DFT results

- HgZnSe2 (space group P3m1): PET-OMAD-S (machine-learned potential) formation energy -0.4 eV per atom
- YSc2N3 (space group P-3m1): DFT (PBE) formation energy -1.8 eV per atom
- NaLiBa6N2 (space group P-6m2): r2SCAN meta-GGA (remark: doubtful: it includes the strain energy of another functional's geometry) formation energy -0.3 eV per atom
- CdPbZr2S6 (space group Pmm2, No. 25): r2SCAN meta-GGA formation energy -1.2 eV per atom
- HfScAuGa (space group F$\bar{4}$3m): DFT (PBEsol) formation energy -0.5 eV per atom
- Cu6PtNi (space group P4/mmm): DFT (PBEsol) formation energy 0.0 eV per atom
- HfSiC2 (space group P-4m2): DFT (PBE) formation energy 0.0 eV per atom
- HfTi$_{2}$N$_{3}$ (space group P$\bar{3}$m1): PET-MAD-S 1.6 (machine-learned potential) formation energy -1.9 eV per atom